Computed values

compound, symmetry, system, theory, electronic DOS in a window of about ±0.4 eV centered on the Fermi energy [states/eV per atom]
triclinic Ge₄C, P1̄, "Bi-on-Ge substitution (site 1 of 4), 1 in 24", r2SCAN, 0.113